First-principles data

AgBSe2 (space group I-42d), electrons | r2SCAN + SOC | maximum PF/τ at room temperature with a Seebeck coefficient of at least 100 μV/K in magnitude: 4.1 ×10¹⁰ W/(m K² s) | maximum PF/τ at 600 K with a Seebeck coefficient of at least 100 μV/K in magnitude: 39 ×10¹⁰ W/(m K² s)
Bi4Ti3O12 (space group Pc), electrons | r2SCAN + SOC | maximum PF/τ at room temperature with a Seebeck coefficient of at least 100 μV/K in magnitude: 3.4 ×10¹⁰ W/(m K² s)
TlSe-type InGaSe2, holes | r2SCAN + SOC (remark: The undoped crystal's own electrons and holes change the coefficient by 10 μV/K or more up to 10²⁰ per cm³ at 300 K, up to 10²⁰ at 600 K and up to 10²⁰ at 900 K, and the second set's often at heavier doping and lower temperature too. Those values hang on the overlap, and on giving electrons and holes the same relaxation time. r2SCAN can close a real gap. HSE06 gives these bands a gap of 0.10 eV) | maximum PF/τ at 600 K with a Seebeck coefficient of at least 100 μV/K in magnitude: 12 ×10¹⁰ W/(m K² s) | maximum PF/τ at 900 K with a Seebeck coefficient of at least 100 μV/K in magnitude: 19 ×10¹⁰ W/(m K² s)
HoPtSb (space group F-43m, #216), free carriers (electrons) | r2SCAN + SOC (remark: The undoped crystal's own electrons and holes change the coefficient by 10 μV/K or more up to 10¹⁸ per cm³ at 600 K and up to 10¹⁹ at 900 K, and the second set's often at heavier doping and lower temperature too. Those values hang on the gap, and on giving electrons and holes the same relaxation time. In the DFT code and without spin-orbit coupling, HSE06 gives these bands a gap of 0.74 eV) | maximum S²σ/τ at room temperature: 22 ×10¹⁰ W/(m K² s) | maximum S²σ/τ at 600 K: 70 ×10¹⁰ W/(m K² s) | maximum S²σ/τ at 900 K: 120 ×10¹⁰ W/(m K² s)